Relaxed structures from a DFT study of the aqueous equilibrium [Ba(C4H5O6)(H2O)8]⁺ ⇌ [Ba(C4H4O6)(H2O)6] + 2 H2O + H⁺; ligand, in any protonation state: L-tartrate

They can include metastable forms and fragments. Learned potentials proposed many of the starting structures.

A dissolved species (1 Ba, 4 C, 21 H and 14 O atoms, charge +1, singlet), relaxed in B3LYP-D4 in a continuum of water:
40
pbc="F F F"
Ba -0.811 -0.701 0.943
O -1.143 2.433 -1.638
C 0.008 2.271 -1.157
O 0.29 1.685 -0.077
C 1.188 2.842 -1.964
O 0.836 3.054 -3.314
C 2.457 1.96 -1.834
O 3.16 2.25 -0.649
C 2.105 0.479 -1.967
O 2.632 -0.302 -1.044
O 1.367 0.069 -2.855
H 1.459 3.804 -1.488
H 3.12 2.211 -2.678
O -2.475 -2.857 0.143
O -0.844 1.097 3.147
O -2.832 1.088 0.031
O 1.145 -2.423 -0.508
O 1.87 -0.196 1.827
O -0.038 -2.756 2.743
O -1.086 -0.972 -1.905
O -2.985 -1.117 2.709
H -0.137 2.993 -3.348
H 2.556 2.09 0.097
H 2.189 -1.203 -1.034
H -2.368 -3.213 -0.753
H -2.685 -3.627 0.693
H -1.671 1.544 3.386
H -0.172 1.795 3.175
H -2.322 1.63 -0.625
H -3.617 0.776 -0.443
H 0.751 -2.918 -1.245
H 1.612 -3.088 0.023
H 2.343 -0.85 2.364
H 2.424 -0.074 1.037
H 0.871 -2.864 3.063
H -0.597 -3.005 3.495
H -0.274 -0.669 -2.357
H -1.791 -0.42 -2.275
H -3.604 -1.857 2.615
H -2.932 -0.957 3.664

A dissolved species (1 Ba, 4 C, 19 H and 13 O atoms, charge +1, singlet), relaxed in B3LYP-D4 in a continuum of water:
37
pbc="F F F"
Ba 0.819 1.285 -0.102
O -0.129 -3.074 -0.911
C -1.231 -2.606 -0.65
O -1.766 -1.587 -1.288
C -2.062 -3.101 0.532
O -3.433 -2.812 0.413
C -1.482 -2.49 1.854
O -0.192 -2.971 2.133
C -1.496 -0.954 1.751
O -0.379 -0.375 1.764
O -2.618 -0.401 1.59
H -1.939 -4.192 0.592
H -2.179 -2.8 2.65
O 2.002 -1.249 -0.47
O 0.767 3.65 1.385
O 0.324 3.293 -2.011
O 3.286 1.902 -1.274
O 2.657 1.129 2.021
O -0.065 -0.002 -2.575
O -1.956 1.746 0.031
H -1.114 -1.137 -1.903
H -3.558 -1.875 0.671
H 0.41 -2.211 2.015
H 1.362 -1.949 -0.713
H 2.737 -1.35 -1.093
H 0.05 4.303 1.349
H 1.105 3.699 2.292
H 0.364 3.139 -2.968
H 0.558 4.227 -1.9
H 3.419 2.363 -2.116
H 4.133 1.468 -1.088
H 2.973 0.27 2.344
H 3.414 1.726 2.122
H -0.54 0.546 -3.221
H 0.635 -0.443 -3.085
H -2.536 1.802 -0.743
H -2.336 1.031 0.6

A dissolved species (1 Ba, 4 C, 17 H and 12 O atoms, charge +1, singlet), relaxed in B3LYP-D4 in a continuum of water:
34
pbc="F F F"
Ba -0.078 0.646 -0.876
O -2.195 -1.15 -0.806
C -2.212 -2.022 0.106
O -2.704 -3.17 0.033
C -1.528 -1.649 1.452
O -1.317 -0.249 1.591
C -0.147 -2.312 1.52
O 0.615 -1.829 0.432
C 0.487 -2.04 2.886
O 0.014 -2.471 3.917
O 1.599 -1.307 2.837
H -2.144 -2.039 2.275
H -0.286 -3.404 1.461
O -0.063 -0.142 -3.584
O -0.687 2.838 0.839
O 1.661 1.204 1.336
O 1.001 2.942 -2.134
O -2.283 1.896 -2.134
O 2.45 -0.343 -1.672
H -2.168 0.189 1.745
H 1.436 -2.335 0.335
H 1.959 -1.19 3.738
H 0.37 -0.948 -3.903
H -0.874 -0.071 -4.11
H -0.779 3.774 0.604
H 0.1 2.793 1.408
H 2.576 1.496 1.205
H 1.727 0.393 1.874
H 1.534 2.892 -2.943
H 1.386 3.676 -1.631
H -2.311 2.843 -2.343
H -3.198 1.664 -1.912
H 2.884 -0.121 -2.51
H 3.176 -0.454 -1.038

A dissolved species with 12 outer waters (1 Ba, 4 C, 45 H and 26 O atoms, charge +1, singlet), relaxed in B3LYP-D4 in a continuum of water:
76
pbc="F F F"
Ba -0.303 -0.069 0.036
O -0.644 2.433 -3.218
C 0.449 2.504 -2.606
O 0.645 2.151 -1.407
C 1.651 3.074 -3.388
O 1.33 3.187 -4.759
C 2.969 2.26 -3.196
O 3.844 2.809 -2.246
C 2.643 0.785 -2.969
O 3.188 0.232 -1.911
O 1.902 0.186 -3.744
H 1.856 4.075 -2.965
H 3.485 2.302 -4.168
O -1.666 -2.585 -0.374
O -0.395 1.581 2.363
O -2.309 1.475 -1.315
O 1.908 -1.812 -0.976
O 2.431 0.509 0.959
O 0.328 -1.913 2.206
O -0.479 -0.909 -2.728
O -2.927 -0.083 1.263
H 0.373 2.999 -4.819
H 3.373 3.057 -1.416
H 2.769 -0.672 -1.706
H -1.148 -3.142 -0.992
H -1.765 -3.102 0.458
H -1.214 2.115 2.458
H 0.382 2.163 2.52
H -1.818 1.798 -2.114
H -3.072 0.975 -1.64
H 1.522 -2.58 -1.448
H 2.382 -2.148 -0.181
H 2.795 -0.367 1.23
H 2.917 0.746 0.151
H 0.126 -1.449 3.049
H -0.292 -2.675 2.192
H 0.225 -0.479 -3.251
H -1.339 -0.756 -3.188
H -3.516 -0.43 0.564
H -3.028 -0.685 2.038
O -0.605 -0.338 4.263
H -0.244 -0.091 5.126
H -0.509 0.454 3.672
O 2.94 -2.126 1.519
H 2.05 -2.214 1.935
H 3.58 -2.643 2.059
O 2.128 2.688 2.502
H 2.673 2.766 3.299
H 2.38 1.83 2.075
O 2.389 3.777 -0.092
H 2.435 3.525 0.853
H 1.667 3.214 -0.459
O 4.824 -3.543 2.964
H 4.897 -3.259 3.889
H 4.64 -4.495 3.018
O -1.821 -3.684 2.134
H -1.948 -4.585 2.465
H -2.331 -3.084 2.731
O -2.901 -1.625 3.546
H -3.628 -1.595 4.186
H -2.136 -1.159 3.968
O -3.01 2.428 2.347
H -3.142 1.525 1.964
H -3.566 2.468 3.139
O -3.032 -0.68 -3.703
H -3.464 -0.952 -2.859
H -3.259 -1.374 -4.34
O 0.142 -3.483 -2.311
H 0.153 -4.093 -3.063
H -0.113 -2.593 -2.671
O -3.936 -1.312 -1.146
H -3.183 -1.913 -0.914
H -4.732 -1.862 -1.1
O -3.024 3.873 -0.055
H -3.091 3.533 0.861
H -2.797 3.064 -0.564
